Compound  System  Method  Remark  Result
OH-covered SiO2 (101) surface (α-cristobalite model) with 4.9 (Si-O)3Si-OH groups per nm²  etch step (*CH2)(*O)2SiF + HF(g) + H2O(g) → (*O)2SiF2 + *CH3 + H2O(g) (HF breaking the Si-C back bond, with H2O as the proton's relay; CH2 in place of one of the site's O neighbours), cell area 1.63 nm²  ωB97M-V//r2SCAN+rVV10  r2SCAN+rVV10 missed its lab check on barriers  activation barrier (from the adsorbed state) 2.33 eV; transition-state energy (relative to the separated reactants) 1.15 eV; reverse barrier (from the adsorbed products) 2.17 eV
otherwise H-covered Si(001) with a (2×1) reconstruction  reaction SiHCl3(g) → SiHCl2* + Cl* (dissociative adsorption) at the two atoms of one dimer (bare Si and bare Si), surface supercell of 2.36 nm²  rev-vdW-DF2//r2SCAN+rVV10  r2SCAN+rVV10 missed its lab check on barriers  activation barrier (from the adsorbed state) 0.19 eV; transition-state energy (relative to the separated reactants) -0.19 eV; reverse barrier 2.09 eV; overall barrier (largest rise from any state to a later one) 0.19 eV
amorphous Si3N4 with 4.3 NH2 and 4.3 NH per nm²  reaction CF3COOH → O2CCF3* + H* (opening one of the surface's Si-N bonds), 1.16 nm² cell  ωB97M-V//r2SCAN+rVV10  r2SCAN+rVV10 missed its lab check on barriers; its edge-sharing tetrahedra may be unusually reactive; one patch of a glass that a learned potential made; the slab has a lower form  activation barrier (from the adsorbed state) -0.01 eV; transition-state energy (relative to the separated reactants) -0.93 eV; largest barrier from a minimum on the path itself 0.37 eV
H/Si0.5Ge0.5(100)-(2×1) (two H per dimer, one on each atom)  reaction Ge-H* + Ge2H6 → Ge-GeH2(GeH3)* + H2, supercell area of 1.22 nm²  HSE06-D3(BJ)//r2SCAN+rVV10  r2SCAN+rVV10 missed its lab check on barriers; a lower path may exist; one random arrangement of the alloy  activation barrier (from the adsorbed state) 1.94 eV; transition-state energy (relative to the separated reactants) 1.38 eV